{"formula": "MgCd2Hg2O5", "sg": "C2/m", "xc": "vdW-DF-C09", "remark": "doubtful: it includes the strain energy of another functional's geometry", "mixing energy relative to MgCd₄O₅ and MgHg₄O₅ in the I4/m structure [meV per atom]": -7.380}
{"formula": "MgCd₃HgO₅", "sg": "No. 8", "xc": "r²SCAN", "remark": "doubtful: the cell and its end members may not have kept one structure", "mixing energy relative to MgCd₄O₅ and MgHg₄O₅ in the I4/m structure [meV per atom]": 7.747}